[r2SCAN] ScNiRuGa (space group F-43m), ruthenium-99 Mössbauer spectra: isomer shift against Ru metal (Ru) = -0.44 mm/s, quadrupole coupling (Ru) = 0.00 mm/s
[r²SCAN+U] AcCoPaO5 (space group C2/c): electron mass (along c) = 7.1 m_e, electron mass (along b) = 17 m_e, electron mass (normal to the bc plane) = 29 m_e
[r²SCAN+rVV10] PuTe2Se (space group Cmcm): states at Fermi level with spin-orbit coupling = 0.30 per eV per atom
[r²SCAN+U] CdGaWO5 (space group C2/c): energy above hull = 69 meV/atom, density = 6.95 g/cm³
[r2SCAN] Ac3RuO8 (space group C2/m): mean Bader charge (Ac) = 2.30 e, mean Bader charge (Ru) = 2.34 e, mean Bader charge (O) = -1.16 e
[r2SCAN] AgZnAl2 (space group P2/m): states at the Fermi level per eV per atom of its element (Ag 4d) = 0.059, states at the Fermi level per eV per atom of its element (Zn 3d) = 0.011, states at the Fermi level per eV per atom of its element (Al 3p) = 0.26
[HSE06] HoH2Br (space group R-3m) (remark: 4f levels left out): calculated band gap = 2.4 eV
[r²SCAN+rVV10] CsNpSiS4 (space group P-1): hole mass (at 2° from b) = 42 m_e
[r²SCAN+U] K3CuZn2F9 (space group C2/m): mean Bader charge (K) = 0.90 e, mean Bader charge (Cu) = 1.45 e, mean Bader charge (Zn) = 1.52 e, mean Bader charge (F) = -0.80 e
[r2SCAN] YF3 (yttrium fluoride) (space group Cmcm): bulk over shear modulus = 2.19, longitudinal sound speed = 6.10 km/s, transverse sound speed = 3.25 km/s, mean sound speed = 3.63 km/s, Debye temperature = 473 K, minimum lattice thermal conductivity = 1.3 W/(m K)
[r2SCAN] YCu4In (space group F-43m): reflectance (450 nm) = 61 %, reflectance (550 nm) = 70 %, reflectance (633 nm) = 73 %, reflectance (650 nm) = 73 %
[r²SCAN shifted to the HSE06 gap] Ag3CrO4F (space group P-43m): direct absorption at 589 nm = 0.00 per μm, efficiency of an ideal solar cell 0.5 μm thick by direct absorption = 4.2 %
[r2SCAN] La2MgNi4Ga3 (space group P-4m2): volume = 18 Å³/atom
[r2SCAN] PuCu2Si2 (space group I4/mmm): volume = 16 Å³/atom
[r²SCAN+rVV10] MgCdZn2Te4 (space group I-42m): field gradient Vzz (Zn) = 0.76 ×10²¹ V/m², field gradient's asymmetry (Zn) = 0.00, quadrupole coupling size (Zn) = 2.26 MHz, highest NQR line (Zn) = 0.677 MHz, field gradient Vzz (Te) = -12.7 ×10²¹ V/m², field gradient's asymmetry (Te) = 0.30
[r2SCAN] La2CrN4 (space group Pnma): gap slope with pressure = -0.4 meV/GPa, calculated gap slope with log volume = 0.05 eV, calculated least direct gap slope with log volume = 0.45 eV, hydrostatic bulk modulus = 116 GPa
[r2SCAN] Ba7Sr5 (space group C2/m): elastic constant (C46) = 0.3 GPa
[r2SCAN] ZrCoC (space group P-62m) (remark: metallic, and in good metals electrons carry most of the heat): bulk over shear modulus = 1.81, longitudinal sound speed = 7.21 km/s, transverse sound speed = 4.07 km/s, mean sound speed = 4.53 km/s, Debye temperature = 599 K, minimum lattice thermal conductivity = 1.7 W/(m K)
[r2SCAN] SrPtGeO5 (space group C2/c): formation energy = -1.8 eV/atom
[r2SCAN] Ti5S8 (space group C2/m): elastic constant (C11) = 123 GPa, elastic constant (C12) = 43.0 GPa, elastic constant (C13) = 40.9 GPa, elastic constant (C22) = 150 GPa, elastic constant (C23) = 32.5 GPa, elastic constant (C33) = 157 GPa
[r2SCAN] PbFCl-type europium fluorobromide: mean Bader basin volume (Eu) = 18.9 Å³, mean Bader basin volume (Br) = 32.6 Å³, mean Bader basin volume (F) = 13.1 Å³
[r2SCAN] La8Ir4Au (space group R-3m): plasma frequency = 2.47 eV, rms Fermi velocity = 2.95 ×10⁵ m/s, resistivity times mean free path = 26.4 ×10⁻¹⁶ Ω m², lowest plasma frequency = 2.15 eV, highest plasma frequency = 2.62 eV, resistivity times mean free path along best axis = 24.3 ×10⁻¹⁶ Ω m²
[r2SCAN] Mn12Ge5 (space group R32): net magnetic moment = 0.8 μB/atom
[r2SCAN] orthorhombic magnesium tin nitride: bulk modulus = 133 GPa